a-InGaZnO (In:Ga:Zn = 3:1:2), H atom (of a hydroxyl; nearest O at 0.999 and 1.68 Å; its O has In at 2.20 Å (which has 6 O), In at 2.23 Å (6 O), In at 2.27 Å (5 O)) at interstitial H (charge +1; as a hydroxyl; nearest metals In at 2.6 Å, In at 2.6 Å, In at 2.7 Å, Ga at 2.8 Å and Ga at 2.9 Å)
functional: HSE06 on r²SCAN geometries
remark: such values missed their lab check, which had only other elements; a learned potential made the glass
nuclear quadrupole coupling constant C_Q of ²H: 0.194 MHz
EFG asymmetry parameter η: 0.06